Crystal & Space group & Case & Theory & Remark & Result \\
\hline
BaCaAg & P21/c & (100)-oriented surface, top layer Ba, then Ag & r2SCAN meta-GGA & - & surface energy 0.42 J/m2 \\
BiScO4 & Cmmm & missing oxygen atom (v_{O}), Wyckoff position 4g (0.31, 0, 0) & HSE06 hybrid DFT & further charges may be stable & transition level above valence band (+2/+1) 1.24 eV; transition level below conduction band (+2/+1) 0.51 eV; transition level above valence band (+1/0) 1.27 eV; transition level below conduction band (+1/0) 0.48 eV \\